Simulation summary

When c-Hf3N4 (under uniaxial strain of +3% in the [110] direction) is calculated with r2SCAN meta-GGA, the crystallographic density D_x is 12.83 g/cm^3, the average nearest-neighbor distance ⟨d_NN⟩ is 2.168 Å, the shortest bond length from Hf to its first coordination sphere is 2.161 Å, the maximum distance from Hf to its first-shell neighbors is 2.641 Å and the mean strain normal to the load axis is -0.757 %. Experimentally, unstrained Hf3N4 (cubic (c-Hf3N4), I-43d) has a density of 13.06 g/cm³.
When half-Heusler GePdTi (under biaxial strain of +1.5% in the (110) plane) is calculated with r2SCAN meta-GGA, the crystallographic density D_x is 7.142 g/cm^3, the average nearest-neighbor distance ⟨d_NN⟩ is 2.566 Å, the shortest bond length from Pd to its first coordination sphere is 2.565 Å, the maximum distance from Pd to its first-shell neighbors is 2.592 Å and the out-of-plane strain normal to (110) is -1.328 %.
We ran r2SCAN meta-GGA on BaGa2Pt2 (I4/mmm) and found that its crystallographic density D_x is 10.34 g/cm^3, its average nearest-neighbor distance ⟨d_NN⟩ is 2.734 Å, its a is 4.417 Å, its cell parameter along the c axis is 10.98 Å and its average distance from the Pt site to its 5 nearest neighbors is 2.628 Å.
We ran DFT (PBEsol) on Ga5ZnZr2 (Cmmm) and found that its crystallographic density D_x is 7.352 g/cm^3, its average nearest-neighbor distance ⟨d_NN⟩ is 2.728 Å, its a is 5.488 Å, its cell length b is 8.948 Å, its cell parameter along the c axis is 5.487 Å and its average distance from the Zr site to its 12 nearest neighbors is 2.889 Å.
When GePb4Sn3 (Amm2) is calculated with r2SCAN meta-GGA, the crystallographic density D_x is 7.076 g/cm^3, the average nearest-neighbor distance ⟨d_NN⟩ is 2.822 Å, the a is 4.702 Å, the cell length b is 9.328 Å, the cell parameter along the c axis is 13.46 Å and the average distance from the Pb site to its 4 nearest neighbors is 2.930 Å.
When Hg4Se5Sn (I-4) is calculated with HSE06 hybrid DFT, the crystallographic density D_x is 7.030 g/cm^3, the average nearest-neighbor distance ⟨d_NN⟩ is 2.698 Å, the a is 9.917 Å, the cell parameter along the c axis is 6.321 Å and the average distance from the Hg site to its 4 nearest neighbors is 2.687 Å.
When Ag2MgGeTe4 (I-4) is calculated with DFT (PBEsol), the crystallographic density D_x is 5.506 g/cm^3, the average nearest-neighbor distance ⟨d_NN⟩ is 2.673 Å, the a is 6.313 Å, the cell parameter along the c axis is 12.46 Å and the average distance from the Ag site to its 4 nearest neighbors is 2.745 Å.
We ran DFT (PBEsol) on C54 NbSi2 and found that its crystallographic density D_x is 5.719 g/cm^3, its average nearest-neighbor distance ⟨d_NN⟩ is 2.545 Å, its a is 4.774 Å, its cell length b is 8.384 Å, its cell parameter along the c axis is 8.653 Å and its average distance from the Nb site to its 10 nearest neighbors is 2.705 Å. In the lab, NbSi2 (P6222) shows a density of 5.69 g/cm³.
We ran r2SCAN meta-GGA on Li2MgZnAs2 (P-4m2) and found that its crystallographic density D_x is 3.780 g/cm^3, its average nearest-neighbor distance ⟨d_NN⟩ is 2.595 Å, its a is 4.109 Å, its cell parameter along the c axis is 6.594 Å and its average distance from the Li site to its 13 nearest neighbors is 3.150 Å.
We ran r2SCAN meta-GGA on AuIn5 (P4/mmm) and found that its crystallographic density D_x is 8.739 g/cm^3, its average nearest-neighbor distance ⟨d_NN⟩ is 3.150 Å, its a is 3.320 Å, its cell parameter along the c axis is 13.29 Å and its average distance from the Au site to its 12 nearest neighbors is 3.093 Å.
When CIn2N2O2 (P63/mmc) is calculated with r2SCAN meta-GGA, the crystallographic density D_x is 5.735 g/cm^3, the average nearest-neighbor distance ⟨d_NN⟩ is 1.732 Å, the a is 3.495 Å, the cell parameter along the c axis is 16.52 Å and the average distance from the In site to its 7 nearest neighbors is 2.298 Å.
We ran r2SCAN meta-GGA on TiTaCu2 (P2/m) and found that its crystallographic density D_x is 10.06 g/cm^3, its average nearest-neighbor distance ⟨d_NN⟩ is 2.689 Å, its a is 4.602 Å, its cell length b is 2.784 Å, its cell parameter along the c axis is 4.768 Å and its conventional unit cell angle β is 106.0 °.
When Al2MgTe4 (R-3m) is calculated with rev-vdW-DF2, the crystallographic density D_x is 4.460 g/cm^3, the average nearest-neighbor distance ⟨d_NN⟩ is 2.646 Å, the a is 4.244 Å, the cell parameter along the c axis is 42.15 Å and the average first-shell bond length around the Te site is 2.683 Å.
When Zn2Cd3SSe4 (Imm2) is calculated with r2SCAN meta-GGA, the crystallographic density D_x is 5.298 g/cm^3, the average nearest-neighbor distance ⟨d_NN⟩ is 2.489 Å, the a is 4.151 Å, the cell length b is 20.91 Å, the cell parameter along the c axis is 5.892 Å and the average distance from the Zn site to its 4 nearest neighbors is 2.472 Å.
We ran HSE06 hybrid DFT on NaTlS2 (P-6m2) and found that its crystallographic density D_x is 4.358 g/cm^3, its average nearest-neighbor distance ⟨d_NN⟩ is 2.629 Å, its a is 4.955 Å, its cell parameter along the c axis is 5.223 Å and its average distance from the Na site to its 6 nearest neighbors is 3.258 Å.
When CuMoTi (P4/nmm) is calculated with r2SCAN meta-GGA, the crystallographic density D_x is 7.927 g/cm^3, the average nearest-neighbor distance ⟨d_NN⟩ is 2.625 Å, the a is 3.139 Å, the cell parameter along the c axis is 8.817 Å and the average distance from the Mo site to its 14 nearest neighbors is 2.886 Å.